We ran PET-OMat-S (machine-learned potential) on Au3In4Sb2 (No. 71) and found that its bulk modulus is 55 GPa.